Calculated properties

* O_i in an Pt(111)/a-Al2O3/Pt(111) stack, depth in electrode 3.9 Å (from interface 1), sheet density 9.9×10¹³ cm⁻²: DFT (r2SCAN) (remark: one site in one model) shortest interatomic distance from the O atom to a bonded neighbor, Pt 1.98 Å, Bader charge of the O atom -0.81 e